* Sc2RhGa in P4/mmm, tetragonal: DFT-r2SCAN per-atom electron population of the occupied Ga(4p) states 2.5, centroid of the occupied Ga 4p PDOS (E_F = 0) -2.53 eV
* Ti5Pd in P4/mmm, tetragonal: DFT-r2SCAN atomic volume 16.7 A^3/atom
* IrPd4Pt4 in I4/mmm, tetragonal: DFT-r2SCAN average interband ε₂ between 800 and 2500 nm 67
* ZrCoP in P63/mmc, hexagonal: DFT-HSE06 calculated band-gap energy 0.00 eV
* Ba2AuAl6Si4 in R-3m, rhombohedral: DFT-r2SCAN bulk elastic modulus 68 GPa
* Y8C3S in R-3m, rhombohedral: r²SCAN+rVV10 shortest Y–C bond length 2.48 Å, shortest Y–S bond length 2.67 Å
* Sc2IrGa3 in Fmmm: DFT-r2SCAN mean Bader charge on scandium atoms 1.57 e, mean Bader charge on iridium atoms -1.82 e, mean Bader charge on gallium atoms -0.44 e
* Ca2CmSbO6 in Pc, monoclinic: DFT-r2SCAN ΔH_f -2.86 eV atom⁻¹
* BaAg2O3 in Pmmn, orthorhombic: DFT-r2SCAN ε″ (interband, 0.5 eV) 7.6, ε″ (interband, 0.75 eV) 5.9, ε″ (interband, 1 eV) 0.59, ε″ (interband, 1.25 eV) 0.14, ε″ (interband, 1.5 eV) 1.5, ε″ (interband, 2 eV) 1.3
* MgTeO4 in Cmmm: DFT-r2SCAN mean Bader charge on magnesium atoms 1.77 e, mean Bader charge on tellurium atoms 3.42 e, mean Bader charge on oxygen atoms -1.30 e
* ordered LaGa1.5Al1.5 in Pm, monoclinic: DFT-r2SCAN ε_1 at 633 nm -9.4, imaginary dielectric function ε_2(633 nm) 30
* Na3IrO4 in Cmmm, orthorhombic: DFT-HSE06 calculated minimum vertical gap between the valence and conduction bands 2.45 eV
* MnTiV4O12 in C2, monoclinic: DFT-HSE06 calculated band-gap energy 2.47 eV
* Ba2MgF6 in I4/mmm, tetragonal: DFT-r2SCAN single-crystal elastic constant C11 133 GPa, single-crystal elastic constant C12 35.9 GPa, single-crystal elastic constant C13 46.1 GPa, single-crystal elastic constant C33 90.9 GPa, single-crystal elastic constant C44 40.2 GPa, single-crystal elastic constant C66 33.5 GPa
* LaCoAl2 in Cmcm, orthorhombic: DFT-r2SCAN plasma frequency 3.35 eV, rms electron group velocity at E_F 4.38 ×10⁵ m/s, product of electrical resistivity ρ and carrier mean free path λ 20.2 ×10⁻¹⁶ Ω m², plasma frequency along the direction where it is lowest 3.10 eV, maximum Drude plasma frequency 3.51 eV, ρ × λ (best axis) 18.3 ×10⁻¹⁶ Ω m²
* Ca3NiZn in C2/m, monoclinic: DFT-r2SCAN width of the energy range where the principal components of Re ε differ in sign 0.00 eV, average interband ε₂ between 800 and 2500 nm 32
* ordered Cs0.2Rb0.8F in C2/m, monoclinic: DFT-r2SCAN electron band mass 0.47 mₑ
* FePt8Ga2 in C2/m: DFT-r2SCAN Fe-site V_zz -4.13 ×10²¹ V/m², EFG asymmetry parameter η at the Fe site 0.06, Ga-site V_zz -5.76 ×10²¹ V/m², EFG asymmetry parameter η at the Ga site 0.38, absolute value of the nuclear quadrupole coupling constant of gallium 23.8 MHz, highest zero-field quadrupole resonance frequency of the Ga nuclei 12.2 MHz
* BaLa2MgRu in P4/mmm, tetragonal: DFT-r2SCAN R at λ = 450 nm 48 %, R at λ = 550 nm 54 %, R at λ = 633 nm 56 %, R at λ = 650 nm 58 %
* Ti4SnC2P in P-6m2: DFT-r2SCAN shortest Ti–C bond length 2.13 Å, shortest Ti–P bond length 2.50 Å, shortest Ti–Sn bond length 2.96 Å
* Sc4Au2O in I4/mmm: DFT-r2SCAN mean Bader charge on scandium atoms 1.61 e, mean Bader charge on gold atoms -2.46 e, mean Bader charge on oxygen atoms -1.51 e
* Mo4Mn3 in P6/mmm: DFT-r2SCAN DOS at the Fermi level 0.58 per eV per atom
* CaAg4P2 in R-3m, rhombohedral: DFT-r2SCAN DOS at the Fermi level 0.074 per eV per atom
* C16H16BrNO2 in P-1: r²SCAN+rVV10 mean C Bader volume 8.8 Å³, mean H Bader volume 6.5 Å³, mean O Bader volume 15.0 Å³, mean N Bader volume 10.3 Å³, mean Br Bader volume 35.4 Å³
* Rh2ZnIn5 in P42/m, tetragonal: DFT-r2SCAN shortest Rh–Zn bond length 2.59 Å, shortest Rh–In bond length 2.62 Å
* Ta6W5Mo in Immm, orthorhombic: DFT-r2SCAN (remark: metallic, and in good metals electrons carry most of the heat) bulk modulus divided by modulus of rigidity 3.46, longitudinal wave velocity 4.50 km s⁻¹, transverse wave speed c_T 2.06 km s⁻¹, mean sound velocity v_m 2.32 km s⁻¹, θ_Debye 270 K, glass limit of κ_lat 0.73 W/m·K
* NbNi15Al4 in P4/mmm, tetragonal: DFT-r2SCAN atomic volume 11.2 A^3/atom
* PdGa2I6Br2 in C2/m, monoclinic: r²SCAN+rVV10 shortest Ga–Br bond length 2.29 Å, shortest Ga–I bond length 2.51 Å, shortest Pd–I bond length 2.64 Å
* Cs2TlCeF6 in Fm-3m, cubic: r²SCAN+U splitting between the top valence band and the next same-spin band 2.66 eV, splitting between the highest spin-up and highest spin-down valence states 2.63 eV
* La5Si3N9 in Cmce, orthorhombic: DFT-r2SCAN per-atom electron population of the occupied N(2p) states 4.2, occupied N 2p band center relative to the valence band maximum -2.23 eV
* InPS4 in C2/m, monoclinic: r²SCAN+rVV10 shifted to the HSE06 gap refractive index extrapolated to infinite wavelength 2.44, ε_∞ 5.96, real part of the complex refractive index at 589 nm 2.60, static electronic birefringence 0.205, birefringence at a wavelength of 589 nm 0.259, optical absorption edge at 1 μm⁻¹ (direct transitions only) 2.74 eV [lab value: InPS4 (I-4): refractive index = 2.3784 (at 577 nm, in the basal plane)]
* Ti12NbSn3 in Pmmm, orthorhombic: DFT-r2SCAN per-atom electron population of the occupied Sn(5p) states 3.4, centroid of the occupied Sn 5p PDOS (E_F = 0) -3.03 eV